Simulation summary

Within r2SCAN+rVV10, TaAu2 (Cmcm) is found to have a shear modulus of 72 GPa and a Young's modulus of 195 GPa.
Mn2Be6SnAs6 (P-31m) was studied in r²SCAN, where its shear modulus equals 44 GPa and its Young's modulus equals 111 GPa.
Within r²SCAN, Fr2Si4O9 (P-1) is found to have a shear modulus of 16 GPa and a Young's modulus of 39 GPa.
MgCdSn2P4 (I-4) was studied in r²SCAN, where its shear modulus equals 30 GPa and its Young's modulus equals 79 GPa.
CsIn3Sb2Te2 (I-4m2) was studied in r2SCAN+rVV10, where its shear modulus equals 16 GPa and its Young's modulus equals 41 GPa.
Within r²SCAN, Ge3O3N2 (Cmc21) is found to have a shear modulus of 46 GPa and a Young's modulus of 113 GPa.
HgIn2Se4 (I-42m) was studied in r²SCAN, where its shear modulus equals 16 GPa and its Young's modulus equals 40 GPa.
Within r²SCAN, K2CuAl3Te6 (C2/c) is found to have a shear modulus of 12 GPa and a Young's modulus of 30 GPa.